Calculated properties

MgPbSSe (P-6m2), -0.8% biaxial strain in the (0001) plane by HSE06@PBE => calculated direct gap E_g,dir 1.569 eV
LaW2SiGeC (P4mm) by HISS => calculated bandgap 0.00 eV
Ag5Cu4 (I4/mmm) by PET-OMat-S (machine-learned potential) => volume 15.1 A^3/atom
CsKTi2O12I2 (C2), biaxial ε_∥ = +1.6%, (001) plane by HSE06 => longest K–neighbour distance in the first coordination sphere 3.007 Å, strain perpendicular to the (001) plane -1.733 %
Hf4Fe3Rh (Pmmm) by PBEsol => calculated bandgap 0.00 eV
CoPd3Fe3 (R3m) by r²SCAN => theoretical density 9.677 g cm⁻³, mean NN distance 2.550 Å, unit-cell edge length a 2.716 Å, c-axis lattice parameter 43.97 Å, mean bond length between the Fe site and its 12 nearest neighbours 2.647 Å
Cu2GeP2 (I-42d) by r²SCAN => formation energy -0.03 eV atom⁻¹
Ba2CuGe2O7 (P-42_1m) by PBEsol => net spin moment 0.08 μB/atom
Ni2AuCuSn4 (P-3m1) by MACE-MPA-0 (machine-learned potential) (remark: without LO-TO splitting) => ω_max(Γ) 213 cm⁻¹
Ru6SiSb (P4/mmm) by MACE-MPA-0 (machine-learned potential) (remark: without LO-TO splitting) => ω_max(Γ) 222 cm⁻¹
C4H4N6S2 (C2/c), pressure: 2 GPa by MACE-MPA-0+D3(BJ) (machine-learned potential) (remark: doubtful: it relaxed to a cell whose proportions differ from the given one's by over 8%; without LO-TO splitting) => ω_max(Γ) 3184 cm⁻¹
Fe3AlGe2 (P6/mmm), collinear AFM, moments changing sign from one (0001) plane to the next by PBEsol => DOS within ~0.4 eV of E_F 0.613 states/eV per atom, largest local spin magnetic moment μ_spin 1.549 μ_B, ΔE relative to the FM-initialized calculation -9.53 meV per Fe atom